First-principles data

At the PBEsol+DMFT at 600 K with a fixed double counting, paramagnetic level, SrCaCu(PO4)2 (space group Cm) (double counting: fixed, bands: pbesol, kelvin: 600) shows a largest persistent on-site moment along one axis in the paramagnetic DMFT solution of 0.80 μ_B and a largest instantaneous local magnetic moment along one axis from DMFT of 0.90 μ_B. According to HSE06, Cu6I5Br (space group Cm) has a theoretical Eg (direct) of 2.56 eV and a theoretical electronic band gap Eg with SOC included of 2.36 eV. At the r²SCAN+rVV10 level, a (112̄0) slab of mercury zinc selenide HgZnSe₂ (space group R3m, no. 160) shows a surface formation energy of 0.36 J/m2. At the G0W0 from r²SCAN level, the zinc beryllium selenide ZnBe₃Se₄ (space group I4̄2m, no. 121) shows a theoretical direct–fundamental quasiparticle gap difference (G₀W₀, electron–hole interaction neglected) of 0.00 eV. According to r²SCAN, Ra₃Ge₄P₆ (space group P2₁/m, no. 11) has an incompressibility of 48 GPa. According to r²SCAN+DMFT at 600 K, the bismuth nickel oxide Bi₂NiO₆ (space group P4₂/mnm, no. 136) (double counting: following, bands: r2scan, kelvin: 600) has a relative DMFT spectral weight of the magnetic ions at the poorer gap edge (taken as 0 for no gap or a gap set by a wide band) of 0.00 %. At the PBEsol+DMFT at 600 K with U = 7 eV and a fixed double counting, paramagnetic level, Mn5B6 (space group Cmmm) (u: 7.0, double counting: fixed, bands: pbesol, kelvin: 600) shows a PM-state E_gap (DMFT) of 0.0 eV, a largest persistent on-site moment along one axis in the paramagnetic DMFT solution of 1.59 μ_B and a largest instantaneous local magnetic moment along one axis from DMFT of 2.40 μ_B. According to r²SCAN, TiYO₃F (space group C2/m, no. 12) has a ΔEf of -3.75 eV per atom.